First-principles data

The reaction O-H* + O-Zr(NMe2)3* → (O)2Zr(NMe2)2* + HNMe2 (later ligand exchange; following O-H* + Zr(NMe2)4 → O-Zr(NMe2)3* + HNMe2; the grafted Zr is bonded to one O and two OH of the surface) on hydroxylated α-Al2O3(0001), with 15.3 bridging OH per nm² (1.37 nm² cell) was studied in RPBE//r2SCAN+rVV10 (remark: not checked against measurements), where its energy of reaction to the separated products equals -0.50 eV, its ΔE$_{rxn}$ (separated products, best site found) equals -0.83 eV, its reaction energy ΔE before by-product desorption, products adsorbed equals -0.16 eV and its desorption energy of the gaseous product equals -0.34 eV.

the surface reaction CH$_3$NCH* + O* ⟶ CH$_3$NC* + OH* on the Mo(321) slab was studied in RPBE//rev-vdW-DF2 (remark: not checked against measurements), where its ΔE$_{rxn}$ (species adsorbed separately) equals 0.23 eV.

Within HSE06-D3(BJ)//r2SCAN+rVV10, the reaction O-H* + Ru(acac)3 → O-Ru(acac)2* + Hacac (Ru(acac)3 = tris(acetylacetonato)ruthenium) on β-Si$_3$N$_4$(0001) with surface group densities of 6.0 nm⁻² (OH) and 6.0 nm⁻² (NH) (1.50 nm² of surface per supercell) (remark: not checked against measurements; the slab has a lower form) is found to have an adsorbed-product state energy with respect to the isolated reactants of -0.88 eV, a reaction energy including product desorption, relative to the separated reactants of 0.36 eV and a desorption energy of the gaseous by-product of 1.24 eV.

The etch step (*O)2SiF2 + ClF3(g) → (*O)SiF3 + *OClF2 (ClF3 breaking the Si-O back bond; once the site has reacted with 1 HF) on α-cristobalite SiO$_2$(101) with a surface F concentration of 4.9 × 10¹⁴ atoms/cm² (simulation box with 1.63 nm² in-plane area) was studied in HSE06-D3(BJ)//r2SCAN+rVV10 with a CCSD(T) cluster correction (remark: not checked against measurements; other bonds change too), where its ΔE (separated reactants → product) equals -0.22 eV.

Within RPBE//rev-vdW-DF2, the reaction Mo((CH3)3CN)2(N(CH3)2)2(NH)* → Mo((CH3)3CN)2(N(CH3)2)2* + NH* on Mo/N-terminated β-Mo2N(001) (remark: this method puts whole depositions too far uphill) is found to have a ΔE$_{rxn}$ (species adsorbed separately) of -0.74 eV.

Within r2SCAN+rVV10//rev-vdW-DF2, the reaction TiCpCl3* + SiH3* → TiCpCl2* + SiH3Cl* on Si-terminated C54-TiSi2(111) (remark: this method puts whole depositions too far uphill; a pose with a barely broken bond is lower) is found to have a ΔE$_{rxn}$ (species adsorbed separately) of 0.12 eV.

Within r2SCAN+rVV10//rev-vdW-DF2, the reaction Ta((CH3)3CN)(N(CH3)2)3* → Ta((CH3)3CN)(N(CH3)2)2* + N(CH3)2* on Al-terminated Al3Ta(110) (remark: this method puts whole depositions too far uphill) is found to have a ΔE$_{rxn}$ (species adsorbed separately) of -0.63 eV.

Within RPBE//rev-vdW-DF2, the reaction Ir(Me-amd)* + H* → Ir* + HMe-amd* on Si-terminated IrSi(011) (axes b < a < c) (HMe-amd: N,N'-dimethylacetamidine, Me-amd: N,N'-dimethylacetamidinate) (remark: this method puts whole depositions too far uphill) is found to have a ΔE$_{rxn}$ (species adsorbed separately) of 0.36 eV.

the reaction COOH* → CO* + OH* on Ru(10-15) was studied in r2SCAN+rVV10//rev-vdW-DF2 (remark: not checked against measurements), where its ΔE$_{rxn}$ (species adsorbed separately) equals -1.35 eV.

The reaction Cl* + H* → HCl(g) (recombinative desorption) at the two atoms of one dimer (Si-Cl and Si-H) on H-precovered Si$_{0.25}$Ge$_{0.75}$(001)-(2×1), reaction site excepted (slab model with a 2.51 nm² lateral cell) was studied in r2SCAN+rVV10 (remark: not checked against measurements; one random arrangement of the alloy), where its energy of reaction to the separated products equals 3.01 eV, its reaction energy ΔE before by-product desorption, products adsorbed equals 2.74 eV and its desorption energy of the gaseous product equals 0.28 eV.

Within r2SCAN+rVV10, the reaction SiMe2(tBu)(NMe2) → C8H20NSi* + H* (by C-H scission, on the surface's metal atoms; SiMe2(tBu)(NMe2) = (tert-butyl)(dimethylamino)dimethylsilane) on clean (100)-oriented TiN surface (1.16 nm² of surface per supercell) (remark: not checked against measurements) is found to have an adsorbed-product state energy with respect to the isolated reactants of -0.43 eV.

the elementary step AlBrI* → AlBr* + I* on the Al-terminated (110) surface of γ-TiAl was studied in optB88-vdW//rev-vdW-DF2 (remark: this method puts whole depositions too far uphill), where its ΔE$_{rxn}$ (species adsorbed separately) equals 0.17 eV.

the reaction Ru(Me-amd)(CO)2* → Ru(Me-amd)(CO)* + CO* on Al-terminated RuAl(100) (Me-amd: N,N'-dimethylacetamidinate) was studied in RPBE//rev-vdW-DF2 (remark: this method puts whole depositions too far uphill), where its ΔE$_{rxn}$ (species adsorbed separately) equals 0.40 eV.

Within r2SCAN+rVV10, the etch step (*Si)2(*SiCl)Si• + HF(g) → (*Si)2(*SiCl)SiF + H(g) (the dangling bond taking F from HF) on Si(100)-(2×1), with one Cl on each dimer atom (1.18 nm² cell) (remark: not checked against measurements) is found to have an energy of reaction for infinitely separated reactants and products of 0.20 eV.

The reaction SiMe2(NMe2)2 → C6H17N2Si* + H* (by C-H scission; SiMe2(NMe2)2 = bis(dimethylamino)dimethylsilane) on clean W(110) surface (1.13 nm² of surface per supercell) was studied in optB88-vdW//r2SCAN+rVV10 (remark: not checked against measurements), where its adsorbed-product state energy with respect to the isolated reactants equals -1.99 eV.

Within RPBE//rev-vdW-DF2, NHN(ads) → NH(ads) + N(ads) on the Ir(111) surface (remark: not checked against measurements) is found to have a ΔE$_{rxn}$ (species adsorbed separately) of -1.02 eV.

the reaction Rh(EtCp)(cod)* + O* → Rh(cyclo[CCH2CH2CHCHCH2CH2CH])(EtCp)* + OH* on Rh(211) (cod: 1,5-cyclooctadiene) was studied in RPBE//rev-vdW-DF2 (remark: this method puts whole depositions too far uphill), where its ΔE$_{rxn}$ (species adsorbed separately) equals -1.30 eV.

Within ωB97M-V//r2SCAN+rVV10, the reaction Hf(NMe2)4 → HfC8H24N4(H)* (in which the surface's O-H bond parts, with what it took from the surface in brackets; Hf(NMe2)4 = tetrakis(dimethylamido)hafnium) at a full inhibitor layer of aniline (bound by aniline + OH* → C6H6N* + H2O; 4.2 per nm²), less one molecule per cell, on a-HfO$_2$ slab with 6.7 surface OH per nm² (1.19 nm² of surface per supercell) (remark: not checked against measurements; one patch of a glass that a learned potential made) is found to have an adsorbed-product state energy with respect to the isolated reactants of -1.45 eV.

The reaction Si-O + H2 → Si-H + H-O of one molecule with one Si-O bond in organosilicate glass (SiCOH) with CH2 as a quarter of its bridges (modelled as Si32C16O48H32) (mean over 3 typical bonds) was studied in rev-vdW-DF2 on r2SCAN+rVV10 geometries (remark: the same calculation in r2SCAN+rVV10 missed its lab check on reaction energies; the glass is a bond-switching model), where its net reaction energy E$_{rxn}$ (reference: molecule in vacuum and empty glass matrix, negative values favorable) equals 1.70 eV.

Within optB88-vdW//rev-vdW-DF2, the fragmentation of surface-bound SiH$_3$OCH(CH$_2$N(CH$_3$)$_2$)(CH$_3$) into SiH$_3$ and 1-dimethylamino-2-propanolate (dmap) adsorbates on NiSi$_2$(111) with silicon termination (dmap: 1-dimethylamino-2-propoxide) (remark: not checked against measurements) is found to have a ΔE$_{rxn}$ (species adsorbed separately) of -0.91 eV.

Within rev-vdW-DF2, the reaction Co(CH3C(O)CHC(CH2)O)(acac)2* → Co(acac)2* + CH3C(O)CHC(CH2)O* on Co/Si-terminated CoSi(100) (acac: acetylacetonate) (remark: this method puts whole depositions too far uphill) is found to have a ΔE$_{rxn}$ (species adsorbed separately) of -0.40 eV.

the reaction Si$_3$H$_8$* + Cl* → SiH$_3$SiH$_2$SiH$_2$* + HCl* on Si-terminated tetragonal MoSi$_2$(112) was studied in RPBE//rev-vdW-DF2 (remark: not checked against measurements), where its ΔE$_{rxn}$ (species adsorbed separately) equals 0.60 eV.

the decomposition of chemisorbed or physisorbed AlHI to surface-bound AlI and H on Al/Sc-terminated Al$_3$Sc(111) was studied in optB88-vdW//rev-vdW-DF2 (remark: this method puts whole depositions too far uphill), where its ΔE$_{rxn}$ (species adsorbed separately) equals -0.11 eV.

the reaction AlH(Me-amd)* → Al(Me-amd)* + H* on Al-terminated θ-CuAl2(001) (Me-amd: N,N'-dimethylacetamidinate) was studied in rev-vdW-DF2 (remark: this method puts whole depositions too far uphill), where its ΔE$_{rxn}$ (species adsorbed separately) equals 0.31 eV.